First-principles data

[HSE12s] Cs2TlMnCl6(1 1 0) surface (No. 225), t_film = 11.2 Å (remark: doubtful: this k-mesh is coarse for a metal): work function Φ = 6.3 eV
[GGA-PBEsol] CaNiIn2(0 0 1) surface (No. 63), t_film = 7.5 Å: work function Φ = 3.9 eV
[HSE] Zr2RhAu6(0 1 0) surface (No. 12), t_film = 7.7 Å: work function Φ = 4.4 eV
[GGA-PBEsol] ZrV2Te6, bismuth dopant on a tellurium site (Bi_Te) (next to 2 V and 1 Zr) in a sheet, 1 of 18 replaced: work function Φ = 4.7 eV
[EV93] TiTaMo4 (Cmmm), (010) surface, 4.8 Å film: work function Φ = 3.2 eV
[r2SCAN+SOC] Sc3SiTe2(0 1 0) surface (No. 12), t_film = 6.0 Å: work function Φ = 3.7 eV
[r2SCAN+rVV10] Zr3CoNi2Al3 (P-62m), (10-10) surface, 17.6 Å film: work function Φ = 3.8 eV
[HSE12s] HfTa4Si3(1 0 1) surface (No. 140), t_film = 11.3 Å: work function Φ = 4.1 eV